DFT results

With LDA, we obtain for Mg5In in P-62m, No. 189 (ε_[0001] = -1.5%, uniaxial) an E_strained − E_unstrained of 0.185 meV/atom and a σ_uniaxial (tensile > 0) of -0.497 GPa.